[GGA-PBE] Pt2PdNiSi4 [Pm], +2.4% biaxial strain in the (100) plane: unit-cell parameter a = 5.392 Å, unit cell dimension b = 3.628 Å, c-axis lattice parameter = 6.115 Å, theoretical density = 9.267 g cm⁻³, average nearest-neighbor distance = 2.411 Å, shortest Si nearest-neighbour distance = 2.369 Å
[PET-OMat-S (machine-learned potential)] RuCoIrSi6 [Imm2]: bulk modulus = 168 GPa
[GGA-PBEsol] LiMg2O4 [Imma, no. 74]: theoretical density = 2.924 g cm⁻³, average nearest-neighbor distance = 1.979 Å, unit-cell parameter a = 4.276 Å, unit cell dimension b = 6.632 Å, c-axis lattice parameter = 9.574 Å, mean first-shell distance at the Mg site = 2.024 Å
[rSCAN] Hf3TiSe4Te4, sheet (remark: doubtful): E_vac − EF = 5.00 eV
[PBE0@PBE] cadmium selenate [Cmcm, no. 63]: calculated Eg (direct) = 4.526 eV
[rSCAN] calcium bromide chloride [P2/m, no. 10], -2.4% biaxial strain in the (001) plane (remark: doubtful): harmonic average of the effective mass of holes over crystal directions = 1.608 mₑ
[PET-OMat-S (machine-learned potential)] CoNi2AgAl4 [P4/mmm, no. 123]: bulk modulus = 142 GPa
[MACE-MPA-0 (machine-learned potential)] Ag2CuSn [P3m1, no. 156]: elastic tensor component C44 = 19.60 GPa, νH = 0.403, polycrystalline longitudinal elastic wave velocity vl = 3.155 km s⁻¹, vt (polycrystal) = 1.273 km s⁻¹, θD from the mean sound velocity = 161.3 K
[PET-MAD-S 1.6 (machine-learned potential)] BiSbTe [P3m1, no. 156], +4.5% uniaxial strain along [1-100]: atomic volume = 34.6 Å³/atom
[GGA-PBEsol] magnesium metasilicate perovskite, +1.5% uniaxial strain along [100], other dimensions held: average nearest-neighbor distance = 1.851 Å, shortest Si nearest-neighbour distance = 1.808 Å, maximum first-shell Si–neighbour separation r_max = 1.809 Å
[PET-OMat-S (machine-learned potential)] CaZrPd4P4 [C2/m, no. 12], +1% biaxial strain in the (100) plane: atomic volume = 16.4 Å³/atom
[GGA-PBE] thortveitite-type indium pyrosilicate, +2% biaxial strain in the (001) plane: energy relative to the unstrained structure = 5.614 meV/atom, mean in-plane normal stress in the tension-positive convention = 3.532 GPa